LAK ΔSCF on r2SCAN geometries predicts that a Ga atom (with a share of the trapped electrons; neighbours O at 1.90, 1.90 and 1.97 Å; nearest metal In at 2.71 Å; 1.44 Å from the defect) at an O vacancy with one H 2.1 Å away (charge -1; as H on metal; the missing O was bonded to 1 In and 2 Ga; the metals nearest to the vacant site are Ga at 1.4 Å, In at 1.7 Å, Ga at 2.5 Å, Ga at 3.4 Å and Ga at 3.4 Å) in amorphous ternary oxide containing indium and gallium in a mole ratio of 1 to 1 (remark: not checked against measurements; a learned potential made the glass; the structure isn't a minimum in HSE06; metals trap two of the electrons, and in HSE06 such forms are almost never as stable as charge +1; without the cell's charged background, about 0.2 eV higher per unit of positive charge) has a Ga 2p binding energy relative to the average for gallium in the defect-free film of -0.49 eV.
r2SCAN ΔSCF predicts that a Ga atom (neighbours O at 1.80, 1.82, 1.82 and 1.92 Å; nearest metal In at 2.95 Å) in amorphous phase of In-Ga-Zn-O with 3:1:1 cation stoichiometry (non-defective cell, melt-quench realization 7) (remark: not checked against measurements; a learned potential made the glass) has a Ga 2p binding energy relative to the average for gallium in the defect-free film of 0.20 eV.